Simulation summary

CdPbGeO4 (space group Pmc21), +1.6% biaxial strain in the (100) plane, other dimensions held by DFT-LDA => calculated E_gap 0.00 eV
ErZnAsO (space group R-3m) by HSE06 hybrid DFT (remark: doubtful: the result may owe much to the strain of another method's geometry) => calculated E_gap 0.31 eV
silver zinc gallium selenide AgZn2GaSe4 (space group I-42m) by WC => calculated E_gap 0.57 eV
cubic calcium metasilicate perovskite, +1% uniaxial strain along [001] by HSE06 hybrid DFT => calculated E_gap 5.80 eV
Cs2AuAlH6 (space group Cm), on the lattice of Cs2AuGaH6 by r2SCAN meta-GGA => calculated E_gap 4.29 eV
calcium titanate (space group Imma) by HSE06 hybrid DFT => calculated E_gap 3.76 eV; vs measured: CaTiO3 (Pnma): band gap = 3.62 eV
Cu3Sc3SiSe8 (space group P-4), -3.6% biaxial strain in the (001) plane by r²SCANh => calculated E_gap 2.06 eV
wurtzite gallium nitride, -2.4% uniaxial strain along [1-100] by DFT (PBEsol) => calculated E_gap 1.84 eV; vs measured: unstrained GaN (P63mc): band gap = 3.39 eV (bulk)